First-principles data

Compound	Space group	System	Method	Result
LaNb2Al4	#139	(100) surface, slab thickness = 3.5 Å	PBEsol+DMFT	largest local d moment surviving at long times in the paramagnet 0.139 μB; highest instantaneous on-site magnetic moment of the d electrons 1.769 μB; m*/m_band 1.054
MgRhZn	#139	(001) surface, slab thickness = 6.8 Å	PBEsol+DMFT	largest local d moment surviving at long times in the paramagnet 0.006 μB; highest instantaneous on-site magnetic moment of the d electrons 0.912 μB; m*/m_band 1.042
NbW3Al2N6	#146	-	PBEsol+DMFT	largest local d moment surviving at long times in the paramagnet 0.000 μB; highest instantaneous on-site magnetic moment of the d electrons 1.553 μB
Mo2N	#59	neutral Mo vacancy (14-fold site), calculated in a cell of 24 atoms	PBEsol+DMFT	largest local d moment surviving at long times in the paramagnet 0.140 μB; highest instantaneous on-site magnetic moment of the d electrons 1.756 μB